{"compound": "Si(100)-(2×1), with one NH2 and one H on each dimer, and every NH2 on the same side of the row", "system": "band of the rock of NH2 bonded to Si (4 modes per cell) at the reacting site before the step N-H* + HfCl4 → N-HfCl3* + HCl, 1.2 nm² cell", "method": "PBEsol", "intensity-weighted band centre (harmonic) [cm^-1]": 830}